Crystal, Space group, Functional, Resistivity times mean free path along worst axis [×10⁻¹⁶ Ω m²]
ScNbH4, P4/mmm, DFT-r2SCAN, 33.2
RhNb₅Ti₂, Pbam, DFT-r2SCAN, 15.2
Bi₂Sn₂Au₃, C2/m, r2SCAN+rVV10, 20.7
Cu₄Zr₃Ge₆, I4/mmm, DFT-r2SCAN, 48.1
GaCuPt₆, P4/mmm, DFT-r2SCAN, 7.15
Sn₂Ag₂La₂Ba, R3̄m, DFT-r2SCAN, 444
Bi₂NiCoZr₄, Pm, DFT-r2SCAN, 40.9
BiRu₂Sc₆, Immm, DFT-r2SCAN, 34.8